- clean monoclinic HfO₂(1̄11) slab, N atom (bonded to O of the surface) of reacted NF3 (split into NO (with O from the slab, with no bond to the surface) and 3 × F (on Hf)), adsorption density 0.76 nm⁻²: r²SCAN+rVV10 (remark: other products may be lower) bond length between adsorbate N and surface O 1.10 Å, Δz above the uppermost heavy atom of the adsorbate-free surface 1.5 Å
- IGZO (space group No. 10), N interstitial, row-ordered Ga/Zn, charge state 0, C1 symmetry (close to Cs): r²SCAN N-O bond distance at the defect site 1.349 Å, total spin magnetic moment 1 Bohr magnetons
- alpha-aluminium oxide, N incorporated on the O sublattice, C1 geometry, q = +2: r²SCAN N-O bond distance at the defect site 1.481 Å, total spin magnetic moment 1 Bohr magnetons
- clean monoclinic ZrO₂(1̄11) slab, N atom (bonded to O of the surface) of reacted NF3 (split into NO (with O from the slab, with no bond to the surface) and 3 × F (on Zr)), adsorption density 0.75 nm⁻²: r²SCAN+rVV10 (remark: other products may be lower) bond length between adsorbate N and surface O 1.09 Å, Δz above the uppermost heavy atom of the adsorbate-free surface 1.7 Å
- α-quartz silicon dioxide (space group No. 154), defect pair of N incorporated on the O sublattice and Zr incorporated on the Si sublattice, C1 geometry, q = +1: HSE06 at r²SCAN's lattice (remark: the structure may be metastable in r2SCAN) N-O bond distance at the defect site 1.437 Å
- clean RuAl(110), N atom (bonded to O and Co, and to 2 Ru and Al of the surface) of intact adsorbed Co(CO)3(NO), adsorption density 1.00 nm⁻²: r²SCAN+rVV10 (remark: at best metastable, as a reacted form is lower) r(N-O) 1.29 Å, r(N-Co) 1.92 Å, distance from N to the nearest surface Ru atom 1.98 Å, maximum N–Ru bond distance to the substrate 2.21 Å, bond length between adsorbate N and surface Al 2.12 Å, Δz above the uppermost heavy atom of the adsorbate-free surface 1.4 Å
- beta-gallia (space group No. 12), N interstitial, q = 0, 3-coordinate O site, point group C1: HSE06 at r²SCAN's lattice N-O bond distance at the defect site 1.312 Å
- clean NiAl(110), N atom (bonded to O, and to 2 Ni and Al of the surface) of intact adsorbed NO, adsorption density 1.08 nm⁻²: r²SCAN+rVV10 r(N-O) 1.42 Å, bond length between adsorbate N and surface Ni 1.88 Å, bond length between adsorbate N and surface Al 1.93 Å, Δz above the uppermost heavy atom of the adsorbate-free surface 0.5 Å